* tetragonal ordered Hf<sub>0.25</sub>Zr<sub>0.5</sub>Ti<sub>0.25</sub> (space group I-4m2): r²SCAN nearest neighbours (Hf–Ti) 3.12 Å, nearest neighbours (Hf–Zr) 3.12 Å, nearest neighbours (Zr–Zr) 3.12 Å
* rhombohedral Ba<sub>2</sub>SbI (space group R-3m): r2SCAN+rVV10 nearest neighbours (Ba–Sb) 3.42 Å, nearest neighbours (Ba–I) 3.71 Å
* tetragonal lanthanum titanium nitride LaTiN<sub>2</sub> (space group P4/nmm): r²SCAN nearest neighbours (Ti–N) 1.90 Å, nearest neighbours (La–N) 2.52 Å
* NiAs-type MnSe (space group P6<sub>3</sub>/mmc): r²SCAN nearest neighbours (Mn–Se) 2.70 Å